Calculated properties

[RPBE//rev-vdW-DF2] the reaction ScCl* → Sc* + Cl* on Al/Sc-terminated Al3Sc(111) precovered with 12.1 N per nm², 1.16 nm² cell (remark: the surface itself rearranges; the layer has a lower arrangement that the search missed; the barrier may be too high, as the path starts above the reactants' lowest state; the layer rearranges into a higher form than its reference, and a lower one may exist; may include a further rebuilding of the surface): activation barrier relative to the adsorbed reactant = 1.70 eV
[r²SCAN+rVV10//rev-vdW-DF2] reaction tmm* → CH2C(CH)CH2* + H* on Ru(10-11), tmm: trimethylenemethane (remark: the same calculation in rev-vdW-DF2 missed its lab check): activation barrier relative to the adsorbed reactant = 0.49 eV
[optB88-vdW//rev-vdW-DF2] SiH2_ads → SiH_ads + H_ads on silicon-terminated NbSi2(10-12) (remark: the same calculation in rev-vdW-DF2 missed its lab check): activation barrier relative to the adsorbed reactant = 0.04 eV
[r²SCAN+rVV10//rev-vdW-DF2] CH3O* ⟶ HCHO* + H* at the Si-terminated (011) facet of PtSi (lattice constants b < a < c) (remark: the same calculation in rev-vdW-DF2 missed its lab check): activation barrier relative to the adsorbed reactant = 1.42 eV
[RPBE//rev-vdW-DF2] CH3CH(CH)NCH* fragmentation step giving CH3CHCH* + HCN* on a CoAl(110) slab with an Al/Co mixed termination: activation barrier relative to the adsorbed reactant = 0.55 eV
[rev-vdW-DF2] reaction Mo(N(CH3)2)* → Mo(CH3NCH2)* + H* on Mo(110) (remark: this method missed its lab check): activation barrier relative to the adsorbed reactant = 0.70 eV
[rev-vdW-DF2] dissociation of adsorbed SiHF3 into adsorbed SiF3 and H on Ir(211) (remark: this method missed its lab check; it probably has a faster way to split; DFT didn't follow the whole path): activation barrier relative to the adsorbed reactant = 0.64 eV, transition-state energy referenced to the vapour-phase reactant = 0.38 eV
[rev-vdW-DF2] decomposition of adsorbed CH2CH to adsorbed CH2 and adsorbed CH on the Pt(111) surface (remark: this method missed its lab check): activation barrier relative to the adsorbed reactant = 1.52 eV
[optB88-vdW//rev-vdW-DF2] *SiF3CH3 → *SiF2CH3 + *F on C54-TiSi2(111) (Si-terminated) (remark: the same calculation in rev-vdW-DF2 missed its lab check): activation barrier relative to the adsorbed reactant = 0.99 eV, transition-state energy referenced to the vapour-phase reactant = 0.63 eV
[rev-vdW-DF2] CH3CH(CH3)NCHCHNC(CH3)CH3* → CH3CH(CH3)NCHCHNC(CH2)CH3* + H* on Ni/Si-terminated NiSi(111) (remark: this method missed its lab check; the surface itself rearranges): activation barrier relative to the adsorbed reactant = 0.88 eV
[rev-vdW-DF2] (CH3)2NNH2* → CH3N(CH3)NH* + H* on N/Ti-terminated TiN(100) (remark: this method missed its lab check): activation barrier relative to the adsorbed reactant = 0.70 eV, transition-state energy referenced to the vapour-phase reactant = -0.45 eV
[optB88-vdW//rev-vdW-DF2] SiClF_ads → SiCl_ads + F_ads step on the Ru/Si-terminated surface of CsCl-type RuSi(110) (remark: the same calculation in rev-vdW-DF2 missed its lab check): activation barrier relative to the adsorbed reactant = 0.70 eV
[optB88-vdW//rev-vdW-DF2] reaction H2* → 2 H* on Al/Ni-terminated NiAl(110) precovered with 7.5 Al(CH3) per nm², 0.94 nm² cell (remark: the same calculation in rev-vdW-DF2 missed its lab check on clean surfaces' barriers; the layer rearranges into a higher form than its reference, and a lower one may exist; a lower path, on which other bonds change too, may exist; DFT didn't follow the whole path): activation barrier relative to the adsorbed reactant = 1.53 eV, reverse E_a relative to isolated adsorbed products = 1.51 eV, transition-state energy referenced to the vapour-phase reactant = 1.45 eV, difference in gas-referenced transition-state energy between the covered and clean surfaces (covered − clean) = 1.17 eV
[optB88-vdW//rev-vdW-DF2] the reaction MoONCl* → MoOCl* + N* on Mo/N-terminated β-Mo2N(001) (remark: the same calculation in rev-vdW-DF2 missed its lab check): activation barrier relative to the adsorbed reactant = 1.18 eV
[optB88-vdW//rev-vdW-DF2] CH3N(CH2)CHCHN(CH2)CH2(ads) → CH3N(CH)CHCHN(CH2)CH2(ads) + H(ads) on Ni-terminated δ-Ni2Si(100) (axes b < a < c) (remark: the same calculation in rev-vdW-DF2 missed its lab check): activation barrier relative to the adsorbed reactant = 0.97 eV
[rev-vdW-DF2] reaction Al(N(CH3)2)(Cp)* → Al(Cp)* + N(CH3)2* on Al-terminated Al3Ta(110) (remark: this method missed its lab check): activation barrier relative to the adsorbed reactant = 1.11 eV
[optB88-vdW//rev-vdW-DF2] reaction Co(tmeda)* → Co* + tmeda* on Co(0001), tmeda: tetramethylethylenediamine (remark: the same calculation in rev-vdW-DF2 missed its lab check): activation barrier relative to the adsorbed reactant = 1.43 eV
[RPBE//rev-vdW-DF2] reaction Cu(dmap)2* → Cu(CH3N(CH3)CH2CH(CH2)O)(dmap)* + H* on Al-terminated θ-CuAl2(001) precovered with 1.6 dmap per nm², 1.83 nm² cell, dmap: 1-dimethylamino-2-propoxide (remark: the layer rearranges into a higher form than its reference, and a lower one may exist; the surface itself rearranges; a lower path, on which other bonds change too, may exist): activation barrier relative to the adsorbed reactant = 3.28 eV
[optB88-vdW//rev-vdW-DF2] the reaction cod* → cyclo[CCH2CH2CHCHCH2CH2CH]* + H* on Si-terminated IrSi(011) (axes b < a < c), cod: 1,5-cyclooctadiene (remark: the same calculation in rev-vdW-DF2 missed its lab check): activation barrier relative to the adsorbed reactant = 1.04 eV, transition-state energy referenced to the vapour-phase reactant = -0.63 eV
[r²SCAN+rVV10//rev-vdW-DF2] the reaction Ta(NH2)I4* → Ta(NH2)I3* + I* on N-terminated ε-TaN(10-11) (remark: the same calculation in rev-vdW-DF2 missed its lab check; the barrier may be far too high, as the path may not begin at the reactant's lowest pose): activation barrier relative to the adsorbed reactant = 0.71 eV
[optB88-vdW//rev-vdW-DF2] *COOH → *CO + *OH on the Si-terminated (110) facet of Mo3Si (remark: the same calculation in rev-vdW-DF2 missed its lab check; the saddle is mainly another motion than the bond's breaking): activation barrier relative to the adsorbed reactant = 0.54 eV
[optB88-vdW//rev-vdW-DF2] reaction CH2NH2* → CH2NH* + H* on Si-terminated ZrSi2(021) (axes c < a < b) (remark: the same calculation in rev-vdW-DF2 missed its lab check): activation barrier relative to the adsorbed reactant = 1.32 eV
[RPBE//rev-vdW-DF2] the reaction SiCl2N(CH3)2* → SiClN(CH3)2* + Cl* on Co/Si-terminated CoSi(100): activation barrier relative to the adsorbed reactant = 0.71 eV
[r²SCAN+rVV10//rev-vdW-DF2] W(CH3)(a) → W(a) + CH3(a) on the (112) face of tetragonal WSi2 terminated by Si (remark: the same calculation in rev-vdW-DF2 missed its lab check; the saddle has no imaginary mode on a rigid slab; an earlier saddle may be higher): activation barrier relative to the adsorbed reactant = 0.39 eV
[rev-vdW-DF2] reaction RhCp(CO)2* → Rh(cyclo[CCHCHCHCH])(CO)2* + H* on Rh(111) precovered with 12.7 H per nm², 1.57 nm² cell (remark: this method missed its lab check on clean surfaces' barriers): activation barrier relative to the adsorbed reactant = 1.29 eV, transition-state energy referenced to the vapour-phase reactant = -1.29 eV, difference in gas-referenced transition-state energy between the covered and clean surfaces (covered − clean) = 1.35 eV
[rev-vdW-DF2] the reaction SiClI2* → SiClI* + I* on Si-terminated CoSi2(111) (remark: this method missed its lab check): activation barrier relative to the adsorbed reactant = 0.01 eV
[rev-vdW-DF2] reaction Al(EtCp)Cl* → AlCl* + (EtCp)* on Al/Ir-terminated IrAl(110) (remark: this method missed its lab check): activation barrier relative to the adsorbed reactant = 0.27 eV